Formula	Symmetry	System	Theory	Remark	Result
hydroxylated m-HfO2(-111) surface with terminal OH, bridging OH and H2O coverages of 2.3, 2.3 and 2.3 nm⁻²	-	C atom (in C2H5Zn; bonded to 2 H, C and Zn) of the adsorbed product of the step O-H* + ZnEt2 → O-ZnEt* + C2H6, adsorption density 0.76 nm⁻²	r2SCAN ΔSCF on r2SCAN+rVV10 geometries	its lab check passed, but had no case like this; the product may have lower forms	C 1s BE (vs. E_vac of the adsorbate-free surface, one-point calibration to experiment) 288.53 eV
gaseous Hdmap	-	name: 1-dimethylamino-2-propanol	G0W0@ωB97X-D3(BJ)//ωB97X-D3(BJ)	-	vertical ionization energy from occupied level 7 (counted from the HOMO, degenerate levels as one) 13.7 eV; vertical ionization energy from occupied level 8 (counted from the HOMO, degenerate levels as one) 14.2 eV; vertical ionization energy from occupied level 9 (counted from the HOMO, degenerate levels as one) 14.4 eV; vertical ionization energy from occupied level 10 (counted from the HOMO, degenerate levels as one) 15.0 eV; vertical ionization energy from occupied level 11 (counted from the HOMO, degenerate levels as one) 15.7 eV; vertical ionization energy from occupied level 12 (counted from the HOMO, degenerate levels as one) 16.5 eV
α-cristobalite SiO2(101) surface with 2.4 OSi(CH3)3 and 2.4 OH groups per nm²	-	N atom (in a molecule with no bond to the surface; bonded to 2 C and Sn; accepting an H bond from O) of intact adsorbed Sn(NMe2)4, adsorption density 0.61 nm⁻²	PBEsol ΔSCF on r2SCAN+rVV10 geometries	its lab check passed, but had no case like this; one of several forms of this termination; at best metastable, as a reacted form is lower	N 1s BE (vs. E_vac of the adsorbate-free surface, one-point calibration to experiment) 403.44 eV
O vacancy near the monoclinic-ZrO2(001)/amorphous-SiO2 interface	-	site in the amorphous SiO2 film, 3.5 Å off interface 2, CN = 2 (Si)	HSE	one site in one model; a metastable level; a nearby site is lower; a lower state of another sort isn't counted; includes a wider rearrangement of the stack; this method missed its lab check	ε(+2/+1) − E_VBM (monoclinic ZrO2) 3.11 eV; (+2/+1) trap depth below the conduction band of monoclinic ZrO2 (EC − ET) 2.09 eV; thermodynamic transition level ε(+2/+1) relative to the valence band maximum of amorphous SiO2 3.73 eV; (+2/+1) charge transition level below the CBM of amorphous SiO2 3.74 eV
the reaction SiH4* → SiH3* + H* on Si-terminated tetragonal MoSi2(112) precovered with 6.5 I per nm²	-	1.24 nm² cell	harmonic transition-state theory on RPBE//rev-vdW-DF2	the surface itself rearranges; the layer has a lower arrangement that the search missed; the reactant is unbound in this method, so this means little	log10 of the forward rate constant in s⁻¹ at 200 °C -6.0; log10 of the forward rate constant in s⁻¹ at 300 °C -3.1; log10 of the forward rate constant in s⁻¹ at 400 °C -1.0
amorphous In-Zn oxide (In:Zn = 2:1)	-	In atom (bonded to 6 O at 2.08 to 2.41 Å) (the higher in coupling of 2 such), defect-free, quenched sample 7	HSE06 on r2SCAN geometries	such values missed their lab check, which had only other elements; a learned potential made the glass	¹¹⁵In NMR quadrupolar coupling parameter C_Q -230 MHz
the reaction RhCl(CO)2* → Rh(CO)2* + Cl* on Al/Rh-terminated RhAl(110) precovered with 5.9 Cl per nm²	-	1.01 nm² cell	harmonic transition-state theory on rev-vdW-DF2	this method missed its lab check on clean surfaces' barriers; the saddle has no imaginary mode on a rigid slab; may be too fast, as any rise to the separated fragments isn't counted	base-10 logarithm of the reaction probability per incident gas molecule at 300 °C, if not blocked by the layer 0.0
a-InGaZnO (In:Ga:Zn = 3:1:1)	-	In atom (neighbours O at 2.04, 2.05, 2.09, 2.10 and 2.45 Å; nearest metal Ga at 2.92 Å; 2.27 Å from the defect) at an O vacancy (charge +2; the missing O was bonded to 2 In and 1 Ga; nearest metals Ga at 1.7 Å, In at 2.1 Å, In at 2.3 Å, In at 3.2 Å and Ga at 3.3 Å)	r2SCAN ΔSCF	not checked against measurements; a learned potential made the glass; without the cell's charged background, about 0.2 eV higher per unit of positive charge	In 3d core-level shift (CLS) from the mean In binding energy in the pristine film 0.36 eV
V2AlC (vanadium aluminum carbide)	P6_3/mmc	diffusion of interstitial cadmium	optB86b-vdW on r2SCAN geometries	not checked against measurements	migration barrier within the (001) plane 0.26 eV; upper bound on the 3D migration barrier 7.78 eV; formation energy of the highest transition state for Cd migration, referenced to bulk Cd 4.75 eV
inward diffusion of N at the ferromagnetic Co(0001) surface	-	the most weakly bound atom of an adsorbed layer of 10.5 N atoms/nm² (5 per cell), with the others left on the surface, from its most stable site on the surface to that up to 2.15 Å deep	rev-vdW-DF2	not checked against measurements; a lower route may have been missed	overall energy barrier without zero-point correction 0.85 eV; ZPE(TS) − ZPE(IS) 0 eV; preexponential factor A at 300 °C 6.6e+12 s⁻¹
Ru(0001)-p(2×2)-O (θ = 1/4, hcp sites)	-	C atom (bonded to 3 H and C, and to Ru of the surface) of intact adsorbed Mo(NtBu)2(NMe2)2, adsorption density 0.57 nm⁻²	r2SCAN+rVV10	-	shortest C-H bond distance 1.09 Å; max. C-H bond distance 1.11 Å; carbon–carbon bond length 1.52 Å; r(C_ads–Ru_surf) 2.49 Å; Δz above the uppermost heavy atom of the adsorbate-free surface 1.3 Å
polar Pca2₁ Hf0.5Zr0.5O2 with cation-site fractions of 12.5% Al and 6.25% Mo	-	no applied stress, Hf13Zr13Al4Mo2O64 quasirandom supercell (one configuration), homogeneous reversal via polar-spacer layer interchange	GGA-PBEsol	not checked against measurements	total energy change on polarization reversal with the dopant configuration frozen -17.4 meV per formula unit; switched charge density along c divided by two (Ps) 37.1 μC/cm2